BaCuSn₂Ge in #107 by DFT-LDA (remark: doubtful: it includes the strain energy of another functional's geometry) => BaCuSn₃–BaCuGe₃ mixing energy (I4mm endmembers as reference) 7.814 meV/atom